Simulation summary

a shorted metal-ferroelectric-metal structure of Pca2_1 Hf0.5Zr0.5O2(001) with Mo(110) as top and bottom electrodes (8 cation planes thick, ordered alloy, bcc Mo strained to fit the film, abrupt single-domain model, polarization counted from cubic fluorite, with Mo in place of all the outermost cations and 1 O added for each outermost cation at its top interface) was studied in PBEsol with a finer k-mesh on r2SCAN+rVV10 geometries (remark: not checked against measurements; an energy is sensitive to spin), where its energy asymmetry between the polar states, E(Pup) − E(P_down) equals -1.02 J/m2.

Within spin-polarized r2SCAN+rVV10 on geometries relaxed without spin, a polar Pca2_1 Hf0.5Zr0.5O2(001) slab between the Ti faces of two TiN(111) electrodes shorted together (8 cation planes thick, ordered alloy, rock-salt TiN strained to fit the film, abrupt single-domain model, polarization counted from cubic fluorite, with W in place of all the outermost cations and 1 O added for each outermost cation at its top interface) (remark: not checked against measurements) is found to have an energy asymmetry between the polar states, E(Pup) − E(P_down) of -1.58 J/m2.

a polar Pca2_1 ZrO2(001) slab between the Ti faces of two TiN(111) electrodes shorted together (8 cation planes thick, rock-salt TiN strained to fit the film, abrupt single-domain model, polarization counted from cubic fluorite, with 1/2 O removed and 1/2 N added for each outermost cation at its top interface) was studied in LDA on r2SCAN+rVV10 geometries (remark: not checked against measurements), where its energy asymmetry between the polar states, E(Pup) − E(P_down) equals -0.19 J/m2.

ferroelectric orthorhombic (Pca2_1) Hf0.5Zr0.5O2(111) sandwiched between short-circuited Pt(111) electrodes (6 cation planes thick, ordered alloy, fcc Pt strained to fit the film, abrupt single-domain model, polarization counted from cubic fluorite, with Al in place of all the outermost cations and 1/2 O removed for each outermost cation at its top interface) was studied in PBEsol on r2SCAN+rVV10 geometries (remark: not checked against measurements; an electrode reconstructed; an energy is sensitive to the k-mesh), where its energy asymmetry between the polar states, E(Pup) − E(P_down) equals 0.07 J/m2.

a short-circuited RuAl(110)/Hf0.5Zr0.5O2(001)/RuAl(110) capacitor with a ferroelectric Pca2_1 film (8 cation planes thick, ordered alloy, CsCl-type RuAl strained to fit the film, abrupt single-domain model, polarization counted from cubic fluorite, with 1/2 H added for each outermost cation at its top interface) was studied in spin-polarized r2SCAN+rVV10 on geometries relaxed without spin (remark: not checked against measurements), where its energy asymmetry between the polar states, E(Pup) − E(P_down) equals 0.04 J/m2.

Within PBEsol on r2SCAN+rVV10 geometries, a shorted metal-ferroelectric-metal structure of Pca2_1 Hf0.5Zr0.5O2(001) with W(110) as top and bottom electrodes (8 cation planes thick, ordered alloy, bcc W strained to fit the film, abrupt single-domain model, polarization counted from cubic fluorite, with V in place of all the outermost cations and 1/2 O added for each outermost cation at its top interface) (remark: not checked against measurements; an energy is sensitive to spin) is found to have an energy asymmetry between the polar states, E(Pup) − E(P_down) of -0.71 J/m2.